{"formula": "La4Sn3Ge", "sg": "Cm", "xc": "LAK", "remark": "doubtful: it includes the strain energy of another functional's geometry", "energy of mixing from LaSn and LaGe in the Cmcm structure [meV/atom]": 20.80}